Computed values

NbZr2TiSi4 (Pm) was studied in DFT (PBE), where its mean distance from Nb to its 7 nearest neighbours equals 2.690 Å.
Within DFT (PBEsol), baddeleyite-type NbNO is found to have a mean distance from Nb to its 7 nearest neighbours of 2.085 Å.